LiLa2OsO6 (P21/c) by r²SCAN -> cell volume per atom 12.4 Å^3/atom
monoclinic Cu2GeTeS2 (Cc) by r²SCAN -> formation energy -0.30 eV per atom
orthorhombic LaSnBi (Cmcm) by r²SCAN -> net magnetization 0.00 μB per atom
rhombohedral nickel(III) fluoride (R-3) by r²SCAN+U -> net magnetization 0.25 μB per atom
VMn2B4 (Immm), j: 0.4, double counting: fixed, bands: pbesol, kelvin: 600 by PBEsol+DMFT at 600 K with J = 0.4 eV and a fixed double counting -> spectral weight on magnetic ions normalised to the total at the poorer edge of the DMFT energy gap, assigned 0 if there is no gap or a broad band sets it 0.00 %
hexagonal AuNbS2 (P-6m2) by r²SCAN -> net magnetization 0.00 μB per atom
hexagonal NdNi4Al6 (P-6m2) by r²SCAN (remark: 4f moments left out) -> net magnetization 0.00 μB per atom
tetragonal Y5Ni2As (I4/mcm) by r²SCAN -> bulk modulus K 69 GPa
triclinic LaIrO5 (P-1) by r²SCAN (remark: the magnetic order is undecided) -> maximum local moment m_max 0.59 μB, saturation magnetization 0.00 T, magnitude of the spin polarization at the Fermi level 0.00 %, min(E_non-FM) − E_FM -2 meV per magnetic atom
half-Heusler TiPdSn (F-43m) by HSE06 -> calculated direct band gap 1.65 eV, bandgap calculated with spin–orbit coupling (SOC) 0.71 eV
hexagonal Cs3OBr (P63/mmc) by r²SCAN -> formation energy -1.52 eV per atom
klockmannite CuSe (P63/mmc) by r²SCAN -> net magnetization 0.00 μB per atom
orthorhombic YInTe3 (Cmc21) by r²SCAN+rVV10 -> density ρ 5.41 g/cm^3, decomposition energy ΔE_d (compound minus competing phases) 25 meV atom⁻¹, cohesive energy 3.93 eV per atom
orthorhombic Mg2ZnS3 (Cmc21) by HSE06 -> calculated direct band gap 4.25 eV
BaAgSeF (P4/nmm) by r²SCAN -> density ρ 6.33 g/cm^3, decomposition energy ΔE_d (compound minus competing phases) -55 meV atom⁻¹, cohesive energy 4.36 eV per atom
monoclinic KAl3Si3O10(OH)2 (Cc) by r²SCAN -> modulus of elasticity in shear 36 GPa, Young's modulus E 89 GPa; vs observed: KAl3Si3O10(OH)2 (muscovite, C2/c): Young's modulus 172.3 GPa (natural mica sheet); KAl3Si3O10(OH)2 (muscovite, C2/c): shear modulus 31.6 GPa (isotropic mean value for mineral)